Sr4Al6WO16 (I-43m)
functional: r²SCAN + spin-orbit coupling
hole-band spin splitting: 0.00 meV
conduction band spin-splitting energy: 0.00 meV

triclinic C$_{10}$H$_{16}$N$_6$S (P$\bar{1}$)
functional: r²SCAN + spin-orbit coupling
hole-band spin splitting: 0.00 meV
valence-band spin-splitting constant: 0.00 eV Å
conduction band spin-splitting energy: 0.00 meV
conduction-band spin-splitting coefficient α: 0.00 eV Å

tetragonal zirconium tin oxide (ZrSnO$_4$) (I$\bar{4}$m2)
functional: r²SCAN + spin-orbit coupling
hole-band spin splitting: 9 meV
conduction band spin-splitting energy: 0.00 meV

orthorhombic potassium indium tin chloride (KIn$_2$Sn$_2$Cl$_7$) (Imm2)
functional: r²SCAN + spin-orbit coupling
hole-band spin splitting: 13 meV
conduction band spin-splitting energy: 230 meV
conduction-band spin-splitting coefficient α: 1.3 eV Å

monoclinic C$_6$H$_8$N$_{10}$ (P2$_1$/c)
functional: r²SCAN + spin-orbit coupling
hole-band spin splitting: 0.00 meV
valence-band spin-splitting constant: 0.00 eV Å
conduction band spin-splitting energy: 0.00 meV
conduction-band spin-splitting coefficient α: 0.00 eV Å

monoclinic silver metavanadate (P2$_1$/m)
functional: r²SCAN + spin-orbit coupling
hole-band spin splitting: 0.00 meV
valence-band spin-splitting constant: 0.00 eV Å
conduction band spin-splitting energy: 0.00 meV
conduction-band spin-splitting coefficient α: 0.00 eV Å

triclinic C$_{18}$H$_{13}$NO$_4$ (P$\bar{1}$)
functional: r²SCAN + spin-orbit coupling
hole-band spin splitting: 0.00 meV
valence-band spin-splitting constant: 0.00 eV Å
conduction band spin-splitting energy: 0.00 meV
conduction-band spin-splitting coefficient α: 0.00 eV Å

trigonal HgSb$_4$Se$_7$ (P$\bar{3}$m1)
functional: r²SCAN + spin-orbit coupling
hole-band spin splitting: 0.00 meV
valence-band spin-splitting constant: 0.00 eV Å
conduction band spin-splitting energy: 0.00 meV
conduction-band spin-splitting coefficient α: 0.00 eV Å

orthorhombic SnO(SeO$_3$) (Ima2)
functional: r²SCAN + spin-orbit coupling
hole-band spin splitting: 2 meV
conduction band spin-splitting energy: 13 meV
conduction-band spin-splitting coefficient α: 0.16 eV Å

C22H12F8N6NiO2 (P-1)
functional: r²SCAN + spin-orbit coupling
hole-band spin splitting: 0.00 meV
valence-band spin-splitting constant: 0.00 eV Å
conduction band spin-splitting energy: 0.00 meV
conduction-band spin-splitting coefficient α: 0.00 eV Å

orthorhombic sodium gold bismuth phosphide (Na$_4$Au$_2$BiP) (Amm2)
functional: r²SCAN + spin-orbit coupling
hole-band spin splitting: 0.00 meV
valence-band spin-splitting constant: 0.14 eV Å
conduction band spin-splitting energy: 27 meV
conduction-band spin-splitting coefficient α: 0.47 eV Å

C15H19ClN2OS (P-1)
functional: r²SCAN + spin-orbit coupling
hole-band spin splitting: 0.00 meV
valence-band spin-splitting constant: 0.00 eV Å
conduction band spin-splitting energy: 0.00 meV
conduction-band spin-splitting coefficient α: 0.00 eV Å

orthorhombic bismuth magnesium gallium sulfide (BiMgGaS$_4$) (Imma)
functional: r²SCAN + spin-orbit coupling
hole-band spin splitting: 0.00 meV
valence-band spin-splitting constant: 0.00 eV Å
conduction band spin-splitting energy: 0.00 meV
conduction-band spin-splitting coefficient α: 0.00 eV Å

triclinic magnesium tin nitride (Mg$_4$SnN$_4$) (P$\bar{1}$)
functional: r²SCAN + spin-orbit coupling
hole-band spin splitting: 0.00 meV
valence-band spin-splitting constant: 0.00 eV Å
conduction band spin-splitting energy: 0.00 meV
conduction-band spin-splitting coefficient α: 0.00 eV Å

RbHgSbCl6 (P312)
functional: r²SCAN + spin-orbit coupling
hole-band spin splitting: 4 meV
conduction band spin-splitting energy: 0.00 meV

monoclinic SnHSe$_2$ (Pm)
functional: r²SCAN + spin-orbit coupling
hole-band spin splitting: 39 meV
valence-band spin-splitting constant: 0.32 eV Å
conduction band spin-splitting energy: 0.00 meV
conduction-band spin-splitting coefficient α: 0.12 eV Å

CaAgScSe3 (P21/m)
functional: r²SCAN + spin-orbit coupling
hole-band spin splitting: 0.00 meV
valence-band spin-splitting constant: 0.00 eV Å
conduction band spin-splitting energy: 0.00 meV
conduction-band spin-splitting coefficient α: 0.00 eV Å

hexagonal barium nonahydridorhenate (P6$_3$/mmc)
functional: r²SCAN + spin-orbit coupling
hole-band spin splitting: 0.00 meV
valence-band spin-splitting constant: 0.00 eV Å
conduction band spin-splitting energy: 0.00 meV
conduction-band spin-splitting coefficient α: 0.00 eV Å

hexagonal indium tantalum oxide (InTa$_7$O$_{19}$) (P$\bar{6}$c2)
functional: r²SCAN + spin-orbit coupling
hole-band spin splitting: 0.00 meV
conduction band spin-splitting energy: 0.00 meV

tetragonal silver bismuth chromium oxide (AgBiCr$_2$O$_8$) (I$\bar{4}$)
functional: r²SCAN + spin-orbit coupling
hole-band spin splitting: 96 meV
conduction band spin-splitting energy: 65 meV

triclinic C$_6$H$_6$BiCl$_4$N$_3$ (P$\bar{1}$)
functional: r²SCAN + spin-orbit coupling
hole-band spin splitting: 0.00 meV
valence-band spin-splitting constant: 0.00 eV Å
conduction band spin-splitting energy: 0.00 meV
conduction-band spin-splitting coefficient α: 0.00 eV Å

triclinic C$_{24}$H$_{16}$Br$_4$Cu$_2$FeN$_8$ (P$\bar{1}$)
functional: r²SCAN + spin-orbit coupling
hole-band spin splitting: 0.00 meV
valence-band spin-splitting constant: 0.00 eV Å
conduction band spin-splitting energy: 0.00 meV
conduction-band spin-splitting coefficient α: 0.00 eV Å

tetragonal copper indium sulfide (CuIn$_5$S$_8$) (P$\bar{4}$2m)
functional: r²SCAN + spin-orbit coupling
hole-band spin splitting: 0.00 meV
conduction band spin-splitting energy: 0.00 meV
conduction-band spin-splitting coefficient α: 0.07 eV Å

Tl2GeI2Cl2 (I4/mmm)
functional: r²SCAN + spin-orbit coupling
hole-band spin splitting: 0.00 meV
valence-band spin-splitting constant: 0.00 eV Å
conduction band spin-splitting energy: 0.00 meV
conduction-band spin-splitting coefficient α: 0.00 eV Å